{"formula": "Mn3Ir", "sg": "P63/mmc", "xc": "r2SCAN", "mean spins with what they induce (Mn) [μB]": 3.91}
{"formula": "NaNi(CO₃)(SO₄)", "sg": "P2₁, monoclinic", "xc": "r2SCAN+U", "mean spins with what they induce (Ni) [μB]": 1}
{"formula": "K3Na3MnCl8", "sg": "R-3m", "xc": "r2SCAN+U+rVV10", "mean spins with what they induce (Mn) [μB]": 5}
{"formula": "CaY₂Sc", "sg": "P4/mmm, tetragonal", "xc": "r2SCAN", "mean spins with what they induce (Y) [μB]": 1}
{"formula": "Y₂Mg₂In", "sg": "Cmmm, orthorhombic", "xc": "r2SCAN", "mean spins with what they induce (Y) [μB]": 0.77}
{"formula": "Ni₂Rh₃Ir", "sg": "P4/mmm, tetragonal", "xc": "r2SCAN", "mean spins with what they induce (Ni) [μB]": 0.92}
{"formula": "Ca₂CrNi₃P₄", "sg": "P-4m2, tetragonal", "xc": "r2SCAN", "mean spins with what they induce (Cr) [μB]": 2.64}
{"formula": "Ba2Ag2CoO2Se2", "sg": "I4/mmm", "xc": "r2SCAN", "mean spins with what they induce (Co) [μB]": 2.9}
{"formula": "Ra2YWO6", "sg": "R-3m", "xc": "r2SCAN+U", "mean spins with what they induce (W) [μB]": 1}
{"formula": "AgCoF₆", "sg": "P-1, triclinic", "xc": "r2SCAN+U+rVV10", "mean spins with what they induce (Co) [μB]": 4}
{"formula": "MgCrO(PO4)", "sg": "C2/c", "xc": "r2SCAN+U", "mean spins with what they induce (Cr) [μB]": 3}
{"formula": "BiCu3Cr4O12", "sg": "Im-3", "xc": "r2SCAN", "mean spins with what they induce (Cr) [μB]": 1.5}
{"formula": "maricite NaMnPO₄", "sg": "Pnma, orthorhombic", "xc": "r2SCAN+U", "mean spins with what they induce (Mn) [μB]": 5}
{"formula": "V₂CoSi", "sg": "Ama2, orthorhombic", "xc": "r2SCAN", "mean spins with what they induce (Co) [μB]": 0.91}
{"formula": "NiRhTeO₆", "sg": "P4₂nm, tetragonal", "xc": "r2SCAN+U", "mean spins with what they induce (Ni) [μB]": 2, "mean spins with what they induce (Rh) [μB]": 1}
{"formula": "CrAsS", "sg": "Pca2₁, orthorhombic", "xc": "r2SCAN", "mean spins with what they induce (Cr) [μB]": 3}